ZrPdPtAl (space group F-43m) by r2SCAN => interband ε2 (0.5 eV) 42, interband ε2 (0.75 eV) 53, interband ε2 (1 eV) 41, interband ε2 (1.25 eV) 19, interband ε2 (1.5 eV) 11, interband ε2 (2 eV) 11
InBi (space group P63/m) by r2SCAN+rVV10 => interband ε2 (0.5 eV) 142, interband ε2 (0.75 eV) 89, interband ε2 (1 eV) 64, interband ε2 (1.25 eV) 64, interband ε2 (1.5 eV) 44, interband ε2 (2 eV) 30